HSE06 predicts that Li2ZnSiSe4 (I-4) has a theoretical direct gap E_g^dir of 3.75 eV and a theoretical fundamental gap including spin–orbit effects of 3.67 eV. r2SCAN predicts that intermetallic Ca2Pd3PtSn4 (P-4m2) has a nearest-neighbour bond length d(Pd–Sn) of 2.60 Å, a nearest-neighbour bond length d(Pt–Sn) of 2.65 Å and a nearest-neighbour bond length d(Ca–Sn) of 3.44 Å. r2SCAN+rVV10 gives GeB2O5 (P1) a slope of E_g versus pressure of 3.3 meV/GPa, a theoretical change in band gap per unit volumetric strain of -0.05 eV, a theoretical logarithmic volume derivative of the minimum direct bandgap of -1.32 eV and a bulk modulus −V(∂P/∂V) of 16.0 GPa. r2SCAN predicts that intermetallic Co3Cu (R-3m) has a nearest-neighbour spacing d(Co–Co) of 2.47 Å and a nearest-neighbour spacing d(Cu–Cu) of 2.48 Å.